DFT results

[DD-PBE0] SrCsCO3F (P-6m2), under biaxial strain of -3% in the (11-20) plane: computed band gap = 8.2 eV
[HSE12] AuAgCs2Se2 (P-6m2): computed smallest direct gap = 0.289 eV
[LDA] NiVGe (Pnma): density of states within about 0.4 eV of the Fermi level = 0.818 states/eV per atom
[rMGGAC] Fe6CGe2 (P-62m): density of states within about 0.2 eV of the Fermi level = 0.374 states/eV per atom, spin polarisation near the Fermi level = -31.21 %, largest spin moment on one atom = 2.501 μB
[r2SCAN] Ni2Cu5 (C2/c): volume = 11 Å³/atom
[PET-OMat-S (machine-learned potential)] SbAl3N4 (Cm): energy of formation = -0.7 eV/atom
[HSE06] Mg2CdZnS4 (Cm), at 3 GPa: computed smallest direct gap = 3.402 eV
[r2SCAN+D3(BJ)] ordered Zr0.5Ti0.5S1.5Se0.5 (Cm): computed band gap = 0.2 eV